formula	symmetry	functional	shear modulus G [GPa]	tensile modulus [GPa]
F3 In1	R-3c	DFT-r2SCAN	22	49
CsNbN2	Fd-3m	DFT-r2SCAN	34	91
O3 Sr1 Zn2	Immm	r2SCAN+rVV10	63	164
CsNa2PrSb2O6	P-3	r2SCAN+rVV10	22.5	55.2
Mg1 O10 V4	P2_1	r2SCAN+U	33	85
Ba3 Cr1 O6	Cmc2_1	r2SCAN+U	16	41
As1 Fe1 Ni1	Pm	DFT-r2SCAN	52	139
K8Sb2Se	P3m1	DFT-r2SCAN	7	18
anti-Ruddlesden-Popper Sr4Sb2O	I4/mmm	DFT-r2SCAN	31	75
Ca2 Ni3 P4	P-4m2	DFT-r2SCAN	75	186
S1 Zr2	Pnnm	DFT-PBEsol	75	191
Ag1 Cu1 Fe1 O4	C2/m	r2SCAN+U	24	67
Cr1 Nb1 V1	Imma	DFT-r2SCAN	83	218
K1 S1 Tl1	P2_1/m	r2SCAN+rVV10	10	27
Lu2Co3Si5	C2/c	DFT-r2SCAN	95	237
Te4 Zr5	I4/m	r2SCAN+rVV10	37	95
Cu2 S2 Se2 Sn1 Zn1	Fmm2	DFT-r2SCAN	29	77
ordered Sb2Te1.5Se1.5	Cm	r2SCAN+rVV10	20	50
CaBeSi2Sb4	I-4	DFT-r2SCAN	7	21
Rh1 Zr5	Cmcm	DFT-r2SCAN	38	102
N6 Sc1 Ti5	C2/m	DFT-r2SCAN	196	476
α-MnS	Fm-3m	DFT-r2SCAN	48	120
Cu1 K1 Se2	Pmmm	r2SCAN+rVV10	11	31
Ge3 La1 Ni1	Cmmm	DFT-r2SCAN	66	162